Bi2MgS4 [R-3m]
functional: HSE06
calculated monolayer bandgap Eg: 2.11 eV